We ran MS-B86bl on HfScIr2 [P4/mmm] and found that its density of states within about 0.4 eV of the Fermi level is 0.685 states/eV per atom.